bare Cu(111), ordered monolayer of the carboxylic acid C7H5F9O2 (R-COOH → RCOO* + ½ H2, R = 1H,1H,2H,2H-perfluorohexyl), 2.6 molecules per nm², 1 per cell
functional: rev-vdW-DF2
remark: this kind of calculation missed its lab check
d_SAM (top uncoated-surface atom to top adsorbate atom, excl. H): 9.0 Å